Calculated properties

## amorphous SiO2 with 4.1 OH per nm², reaction O-H* + Ru(PhEt)(Et-chd) → O-Ru(PhEt)(Et-chd·H)* (Ru(PhEt)(Et-chd) = (1-ethyl-1,4-cyclohexadiene)(ethylbenzene)ruthenium) at a full inhibitor layer of butylphosphonic acid (bound by BuPO3H2 + OH* → PC4H10O3* + H2O; 3.4 per nm²), less one molecule per cell,, 1.45 nm² cell
r2SCAN+rVV10 results
remark: a spectator ligand has slipped on or left its metal; an unconfirmed saddle; one patch of a glass that a learned potential made; the slab has a lower form
reacting H-C distance at the transition state: 1.38 Å
reacting Ru-O distance at the transition state: 3.11 Å
reacting O-H distance at the transition state: 2.12 Å
reacting Ru-C distance at the transition state: 2.14 Å